- Sn_Zn defect near the interface between amorphous Al₂O₃ and the amorphous InGaZn₄O₇ beneath it, interface 2, depth 3.7 Å into a-InGaZn₄O₇, 5 oxygen neighbors: TASK (remark: one site in one model; shallow levels aren't counted) most stable charge state over the full EF range of the a-InGaZn₄O₇ bandgap 2 e